Within DFT-PBEsol, cubic lanthanum oxyfluoride(110) in F-43m, #216 (10.2-Å-thick slab) (remark: doubtful: it includes the strain energy of another functional's geometry) is found to have a surface energy σ of 0.8 J m⁻². NiCoRuGe6(110) in Imm2, #44 (13.1-Å-thick slab) was studied in rev-vdW-DF2 (remark: doubtful: it includes the strain energy of another functional's geometry), where its surface energy σ equals 0.9 J m⁻².